When zinc blende MgS is calculated with GGA-PBEsol, the volumetric mass density is 2.074 g/cm3, the average nearest-neighbor distance ⟨d_NN⟩ is 2.447 Å, the unit-cell parameter a is 5.652 Å and the mean Mg-site bond distance (CN = 4) is 2.447 Å. Measurements on it find a = 5.62 Å (zincblende). Measurements on MgS (Fm-3m) find a density of 2.66 g/cm³ (calculated from X-ray cell). When Ti6Te3Se (#38) is calculated with r2SCAN+D3(BJ), the volumetric mass density is 5.962 g/cm3, the average nearest-neighbor distance ⟨d_NN⟩ is 2.713 Å, the unit-cell parameter a is 4.887 Å, the cell length b is 4.886 Å, the lattice parameter c is 17.47 Å and the average distance from Te to its 5 nearest neighbors is 2.789 Å. When ScAuTe2 (R-3m) is calculated with PET-OMat-S (machine-learned potential), the ΔH_f is -0.7 eV/atom. We ran HSE06+D3(BJ) on InGa7Se6S2 (#156) ([11-20] axis strained uniaxially by +2%) and found that its volume is 24 Å3/atom. When Pd2Cu2Sn (#107) is calculated with HISS, the volume is 15 Å3/atom. When CdSe (#152) is calculated with BLYP, the lowest optical-branch frequency at the BZ center (negative for an imaginary mode) is 15.36 cm-1. We ran r²SCAN on Mg4HfSnO8 (#216) (remark: without LO-TO splitting) and found that its maximum zone-center phonon frequency (no LO-TO splitting) is 783 cm-1. We ran HISS on FeIr2Rh (#119) (pressurized to 4 GPa) and found that its theoretical band gap E_g is 0.0 eV.